Computed values

Q: What does r²SCAN+rVV10 give for TiH2Se2 (space group C2/m, monoclinic)?
A: The wavelength (dip in reflectance) is 500 nm and the reflectance (dip in reflectance) is 16 %.

Q: What does r²SCAN+U give for pyroxmangite (MnSiO3)?
A: The Curie Weiss temperature is -33 K.
When MnSiO3 (triclinic, P-1) is measured, the Curie-Weiss temperature is -45 K.

Q: What does r²SCAN+U give for NaGdCoWO6 (space group P21)?
A: The shear modulus is 64.0 GPa, the Young's modulus is 167 GPa, the Poisson ratio is 0.31, the density is 7.39 g/cm³, the hydrostatic bulk modulus is 143 GPa and the universal anisotropy index is 0.04.

Task: estimate the r²SCAN result for the 121Sb nuclear gamma resonance (NGR) spectrum of VSb (space group Pnma, orthorhombic).
Answer: isomer shift against InSb (Sb) 1.10 mm/s, quadrupole coupling (Sb) 6.97 mm/s, field gradient Vzz (Sb) -15.9 ×10²¹ V/m² and field gradient's asymmetry (Sb) 0.90

Task: estimate the r²SCAN result for KCN7 (space group P21/c, monoclinic).
Answer: energy above hull 384 meV/atom, cohesive energy 4.46 eV/atom and density 1.87 g/cm³

Task: estimate the r²SCAN result for Ni5GeP (space group P4/mmm, tetragonal).
Answer: electrons per atom (filled shells, Ni 3d) 8.9, band centre from the Fermi level (filled shells, Ni 3d) -2.42 eV, electrons per atom (filled shells, Ge 4s) 1.5, band centre from the Fermi level (filled shells, Ge 4s) -10.30 eV, electrons per atom (filled shells, Ge 4p) 3.2 and band centre from the Fermi level (filled shells, Ge 4p) -5.03 eV

Task: estimate the r²SCAN result for Mg2Ir3Zn6 (space group C2/m, monoclinic).
Answer: computed band gap 0.00 eV

Q: What does r²SCAN+U give for Co2ScSnO6 (space group R3)?
A: The electron density of states mass is 4.7 m_e, the effective density of conduction states at 300 K is 2.6e+20 per cm³, the distance to the next conduction band of its spin is 0.24 eV, the distance to the conduction bottom of the other spin is 0.21 eV, the hole mass is 2.9 m_e and the hole density of states mass is 5.3 m_e.

Q: What does r²SCAN+rVV10 give for Cu3MoTe4 (space group P-43m)?
A: The shear modulus is 18.4 GPa, the Young's modulus is 46.0 GPa, the Poisson ratio is 0.25, the density is 6.54 g/cm³, the hydrostatic bulk modulus is 30.6 GPa and the universal anisotropy index is 0.26.

Task: estimate the r²SCAN+rVV10 result for the 155Gd Mössbauer spectrum of Gd2ICl5 (space group Pm).
Answer: mean isomer shift against a source in SmPd3 0.63 mm/s

Q: What does HSE give for C8H16N2NiS2 (space group C2/c, monoclinic)?
A: The computed least direct gap is 3.66 eV and the computed band gap with spin-orbit coupling is 3.66 eV.

Q: What does r²SCAN+rVV10 give for Li3AsO4·8H2O (space group P1, triclinic)?
A: The formation energy is -1.33 eV/atom.

Q: What does r²SCAN give for Y3NiGa3Ge2 (space group P-62m, hexagonal)?
A: The plasma frequency is 3.37 eV, the rms Fermi velocity is 4.37 ×10⁵ m/s, the resistivity times mean free path is 20.6 ×10⁻¹⁶ Ω m², the lowest plasma frequency is 3.37 eV, the highest plasma frequency is 3.39 eV and the resistivity times mean free path along best axis is 19.5 ×10⁻¹⁶ Ω m².

Task: estimate the r²SCAN result for Zr4CoNiBi2 (space group Pm, monoclinic).
Answer: sizes of spin moments (with spin-orbit coupling, Co) 1.24 μB

Task: estimate the r²SCAN result for Cs3ZnF6 (space group C2/m).
Answer: electrons per atom (filled shells, Cs 5p) 5.9, band centre from the Fermi level (filled shells, Cs 5p) -5.69 eV, electrons per atom (filled shells, Zn 3d) 9.7, band centre from the Fermi level (filled shells, Zn 3d) -4.50 eV, electrons per atom (filled shells, F 2p) 5.7 and band centre from the Fermi level (filled shells, F 2p) -1.83 eV

Q: What does r²SCAN give for arsenopyrite-type FeSbS?
A: The field gradient Vzz (S) is -4.18 ×10²¹ V/m², the field gradient's asymmetry (S) is 0.26, the quadrupole coupling size (S) is 7.02 MHz and the highest NQR line (S) is 3.55 MHz.